Simulation summary

Calculations on the P_O defect (site 1 of 3) in TiPbO3 (space group Pmm2, #25) (+0.75% (100) epitaxial strain, dopant fraction 1/18) with MACE-MPA-0 (machine-learned potential) yield a substitution energy of 5.8 eV.
With PET-OMat-S (machine-learned potential), we obtain for the P_Ge defect in Si4Ge3C (space group P-43m, #215) (substituted fraction x = 1/12) a substitution energy of -0.5 eV.
With SevenNet-0 (machine-learned potential), we obtain for the Li_Ga defect in ordered Ga0.4Al0.6 (space group C2/m, #12) (substituted fraction x = 1/12) a substitution energy of -0.5 eV.
With GGA-PBEsol, we obtain for the Cd_In defect in AlInZnO4 (space group Imma, #74) (substituted fraction x = 1/4) a substitution energy of 2.9 eV.
With AM05, we obtain for the In_Si defect (site 2 of 4) in ordered Si1.5Ge0.5C (space group Pmm2, #25) (substituted fraction x = 1/12) (remark: doubtful: it includes the strain energy of another functional's geometry) a substitution energy of 0.2 eV.
Calculations on the Hg_In defect in In2Sc5N7 (space group Immm, #71) (substituted fraction x = 1/4) with GGA-PBEsol yield a substitution energy of 3.1 eV.
Calculations on the Sb_Ge defect in chalcopyrite MgGeP2 (substituted fraction x = 1/8) with DFT-LDA yield a substitution energy of 1.7 eV.
Calculations on the Au_Mn defect in Cu3Au-type Pt3Mn (substituted fraction x = 1/8) with vdW-DF-cx (remark: doubtful: it includes the strain energy of another functional's geometry) yield a substitution energy of 1.6 eV.
With SevenNet-0 (machine-learned potential), we obtain for Sb substituting for Sn in Co3InSnS2 (space group R-3m) (1 in 4) a substitution energy of 0.2 eV.
With revPBE, we obtain for the B_Si defect in stannite-type HgCu2SiTe4 (substituted fraction x = 1/4) (remark: doubtful: it includes the strain energy of another functional's geometry) a substitution energy of 1.1 eV.
Calculations on the Zn_In defect in ordered In0.25Ga0.25Al0.5N (space group R3m, #160) (substituted fraction x = 1/4) with GGA-PBE (remark: doubtful) yield a substitution energy of 0.2 eV.
Calculations on the Pb_Ag defect in chalcopyrite GaAgSe2 (substituted fraction x = 1/8) with GGA-PBEsol (remark: doubtful: it includes the strain energy of another functional's geometry) yield a substitution energy of 1.0 eV.
Calculations on the S_P defect in ordered SnAs0.75P0.25 (space group Pm-3m, #221) (substituted fraction x = 1/4) with GGA-PBE (remark: doubtful) yield a substitution energy of -0.9 eV.
With SevenNet-0 (machine-learned potential), we obtain for the B_N defect (site 1 of 2) in Hf4CN3 (space group R-3m, #166) (substituted fraction x = 1/12) a substitution energy of 2.2 eV.
Calculations on the Hf_Ta defect in ordered Ta0.5Nb0.5Cr2 (space group F-43m, #216) (substituted fraction x = 1/4) with PET-OMAD-S (machine-learned potential) yield a substitution energy of 0.1 eV.
With SevenNet-0 (machine-learned potential), we obtain for the Lu_Zr defect in ZrCaO3 (space group P3m1, #156) (at a (0001) biaxial strain of +2% (ordered structure's axes), site fraction 1/6) a substitution energy of 0.3 eV.